Computed values

Ca4 Ge1 S1 Te4 [I4] | PET-OMAD-S (machine-learned potential) | formation energy: -1.4 eV/atom